a slab of Pca2_1 ZrO<sub>2</sub>(111) in contact on both sides with the (111) surface of short-circuited platinum electrodes (MFM stack with abrupt interfaces, single-domain FE of 6 cation layers, FCC platinum strained to the FE lattice, P counted from nonpolar cubic fluorite) was studied in RPBE on r2SCAN+rVV10 geometries (remark: not checked against measurements), where its out-of-plane electric field in the film (negative if it opposes the polarization) equals -0.5 MV/cm.